Hf5Ta2C7 in P-1, neutral C vacancy (next to 5 Hf and 1 Ta), 28-atom cell, from the pure elements by HSE06 (remark: doubtful: it includes the strain energy of another functional's geometry) → ΔE_f 1.4 eV
BaMg4Pd in Pmma by SG4 → N(E) within ~0.4 eV of E_F 0.606 states/eV per atom
TaNbCN (112̄0) surface in P3m1, #156, 4.5 Å film by PBEsol → work function φ 4.1 eV
TiGeN₂O (010) surface in Cc, #9, 12.0 Å film by HSE06 → conduction band minimum below the vacuum level 2.9 eV
GaAl4P4As in Imm2, (010) surface, 9.7 Å film by PBEsol → surface energy γ 1.0 J m⁻²
GaSF in P3m1, #156, isolated sheet, 2 layers by SevenNet-l3i5+D3(BJ) (machine-learned potential) → cleavage energy 0.5 J m⁻²
Na2BaSrB2O6 in Cm by PBEsol → cell volume per atom 13 Å³ per atom
palladium copper arsenide Pd₄Cu₃As in I4/mmm, #139, neutral copper monovacancy (next to 4 As, 2 Cu and 8 Pd), 32-atom cell, from the pure elements by PBEsol → ΔE_f 0.3 eV
intermetallic Zr₃TiRh₄ in P4/mmm, #123, sodium incorporated on the zirconium sublattice (12-fold site), 1 in 12 by r2SCAN+SOC (remark: doubtful: it includes the strain energy of another functional's geometry) → substitutional energy 1.3 eV
AgInSn in R3m, (11-20) surface, 8.4 Å film by PBEsol → theoretical energy band gap 0.0 eV
SrZrGeO₅ in C2/c, #15, neutral strontium monovacancy, 32-atom cell by CAM-B3LYP (remark: doubtful) → theoretical widest gap in the density of states around E_F 5.157 eV
YZnAsO in R3̄m, #166, neutral arsenic monovacancy, 32-atom cell by HSE06 (remark: doubtful) → total spin magnetic moment of the cell 0.500 Bohr magnetons, max. atomic spin moment m_s 0.049 Bohr magnetons